Simulation summary

Within DFT (PBEsol), Ru-site Co in RuMnYC₂ (space group I-4m2) (1 in 5) (remark: doubtful) is found to have a total magnetization of the cell of 3.388 Bohr magnetons.
Mg-site Pb in AgMgSr₂ (space group Fm-3m) (1 in 8) was studied in hybrid DFT (HSE06), where its substitution energy equals -1.68 eV.
Within DFT (PBEsol), a neutral H interstitial in In6GaP4As3 (space group Cm) (28-atom cell, from the pure elements) (remark: doubtful: it relaxed to a cell whose proportions differ from the given one's by over 8%) is found to have a defect formation energy of 1.21 eV.
Within DFT (PBEsol), GaAlO₃ (space group P6₁) is found to have an enthalpy of formation of -2.44 eV atom⁻¹.